DFT results

| crystal | symmetry | system | experiment | functional | remark | result |
|---|---|---|---|---|---|---|
| MoWSSe3 | Pmc21 | atomically thin sheet, 1 layer thick | - | HSE12+SOC | doubtful | CBM depth below vacuum 3.72 eV |
| Zr2PdGe2 | P4/mbm | (100) surface, 6.6 Å film | - | DFT (r2SCAN) | - | vacuum work function 3.48 eV |
| HgCd4S2Se3 | P1 | - | - | hybrid DFT (HSE06) | - | calculated largest Eg near the Fermi energy 1.281 eV; calculated E_LUMO − E_HOMO 1.281 eV |
| Pt2FeTi | P4/mmm | neutral Fe_Ti, 32-atom supercell | - | DFT (PBEsol) | doubtful | density of states N(E) averaged over approximately EF ± 0.4 eV 0.570 states/eV per atom; spin polarization near the Fermi level -64.72 %; net spin magnetic moment per cell 20.66 μ_B; largest on-site spin moment 3.091 μ_B |
| skippenite (Bi2Se2Te) | R-3m | Al substituting for Bi, 1 in 14 | - | DFT-LDA | doubtful: it includes the strain energy of another functional's geometry | ΔE_sub -0.62 eV |
| Ga2Al3BSb2As4 | Cm | - | - | MACE-MPA-0 (machine-learned potential) | - | E_f -0.14 eV atom⁻¹ |
| BaSiP2O8 | C2/m | Sb substituting for P, 1 in 8 | - | TPSSh | - | calculated largest Eg near the Fermi energy 4.941 eV; calculated E_LUMO − E_HOMO 4.941 eV |
| SnHfS2Te2 | P3m1 | - | - | r2SCAN+rVV10 | - | density of states N(E) averaged over approximately EF ± 0.4 eV 0.252 states/eV per atom |
| Hg5Se2Te3 | I-4m2 | (100) surface, 4.5 Å film | - | DFT (PBEsol) | - | ionization energy 5.06 eV |
| Fe5B2Si | I4/mcm | Cd_Si, 1 in every 4 substituted | - | PBEsol+DMFT | - | largest paramagnetic-state d-shell local moment at long times 1.352 μ_B; largest unscreened (instantaneous) d-shell local moment 2.119 μ_B |
| GaTiMg2 | P4/mmm | Ta_Ti, 1 in every 8 substituted | - | DFT (r2SCAN) | - | unit-cell parameter a 4.052 Å; c-axis lattice parameter 4.324 Å; average distance from the dopant site to its 12 nearest neighbors 2.923 Å; relative variation of the volume per atom -0.221 % |
| Co9GdSi2 | I41/amd | Fe_Co (12-fold site), 1 in every 18 substituted | - | DFT (r2SCAN) | doubtful: it includes the strain energy of another functional's geometry | ΔE_sub -0.26 eV |
| GaAuTe3 (110) surface | P-1 | 13.3-Å-thick slab | - | hybrid DFT (HSE06) | doubtful: it includes the strain energy of another functional's geometry | E_surf 0.34 J m-2 |
| Ti2SiAsTe2 | P-4m2 | atomically thin sheet, 1 layer thick | - | r2SCAN-L | - | density of states N(E) averaged over approximately EF ± 0.2 eV 0.344 states/eV per atom |
| Sn2Au2LaBa | P-3m1 | - | - | DFT (PBEsol) | - | volume 27.6 Å3/atom |
| In5YLa4 | P4/mmm | - | - | PET-OMat-S (machine-learned potential) | - | elastic stiffness constant C44 35.94 GPa; VRH Poisson's ratio 0.344; isotropic aggregate VP 3.258 km/s; aggregate shear-wave velocity VS 1.587 km/s; ΘD (elastic) 170.6 K |
| In6N5As | P31m | neutral As_In (site 2 of 3), 36 atoms per supercell, pure elements as reference | - | hybrid DFT (HSE06) | - | E_f 2.40 eV |
| InPdMg3 (001) surface | C2/m | 8.7-Å-thick slab | - | DFT (PBEsol) | doubtful | density of states N(E) averaged over approximately EF ± 0.2 eV 0.578 states/eV per atom |
| Cd5MgS4Te2 | Cm | - | - | M06-2X | - | calculated largest Eg near the Fermi energy 4.045 eV; calculated E_LUMO − E_HOMO 4.045 eV |
| Tl2SeCl2Br4 | I4/m | - | - | DFT (PBEsol) | without LO-TO splitting | highest Γ-point phonon frequency 264 cm^-1 |
| NiPt5Ge4 | Amm2 | - | - | hybrid DFT (HSE06) | - | density of states N(E) averaged over approximately EF ± 0.4 eV 0.315 states/eV per atom |
| hexagonal zinc sulfide | - | Cr_Zn, with 5.56% chromium | undoped ZnS (2H, P63mc): band gap 3.91 eV (2 K, gap at Gamma) | optB88-vdW | - | calculated largest Eg near the Fermi energy 1.111 eV; calculated E_LUMO − E_HOMO 0.000 eV |
| Cu3Au (100) surface | I4/mmm | 5.6-Å-thick slab | - | DFT (PBEsol) | - | E_surf 1.63 J m-2 |
| Nb2O3 | R-3 | - | - | hybrid DFT (HSE06) | - | calculated minimum direct band gap 0.733 eV |
| CoRh | P-3m1 | - | - | DFT (r2SCAN) | - | density of states N(E) averaged over approximately EF ± 0.2 eV 1.026 states/eV per atom; spin polarization near the Fermi level -30.19 %; largest on-site spin moment 2.086 μ_B |
| ScYCS (11-20) surface | R3m | 3.6-Å-thick slab | - | hybrid DFT (HSE06) | - | CBM depth below vacuum 1.87 eV |
| LuLiRb2Cl6 | Fm-3m | neutral V_Lu, 40 atoms per supercell, pure elements as reference | - | PBEsol+D3 | doubtful: it includes the strain energy of another functional's geometry | E_f 11.99 eV |
| Ru3Nb2Ca | P4/mmm | W_Nb, 1 in every 8 substituted | - | DFT (r2SCAN) | - | unit-cell parameter a 3.175 Å; c-axis lattice parameter 10.24 Å; average distance from the dopant site to its 8 nearest neighbors 2.676 Å; relative variation of the volume per atom -0.100 % |
| NiLaSb2 | P4/nmm | Al_Ni, with 25% aluminum | - | DFT (r2SCAN) | - | unit-cell parameter a 4.388 Å; c-axis lattice parameter 10.37 Å; average distance from the dopant site to its 4 nearest neighbors 2.685 Å; relative variation of the volume per atom 1.190 % |
| RbGd2CuS4 | Cmcm | Br substituting for S (next to 2 Cu), 1 in 16 | - | DFT (PBEsol) | - | unit-cell parameter a 3.967 Å; b lattice parameter 13.74 Å; c-axis lattice parameter 13.68 Å; average distance from the dopant site to its 2 nearest neighbors 2.791 Å; relative variation of the volume per atom 1.205 % |
| Pt2NiAgCu8 | P2/m | neutral Cu-on-Pt antisite, 24-atom cell | - | DFT (PBEsol) | - | density of states N(E) averaged over approximately EF ± 0.4 eV 0.505 states/eV per atom |
| CrCs2F6 | Fm-3m | - | - | N12-SX | - | largest on-site spin moment 1.846 μ_B |